crystal, symmetry, case, functional, remark, hole effective mass (harmonic mean over directions) [m_0]
PHF₂, No. 19, "(001)-plane biaxial strain: -2.25%, cell clamped out of plane", rev-vdW-DF2, doubtful, 1.356
In₇P₆As, No. 160, -, LAK, -, 0.269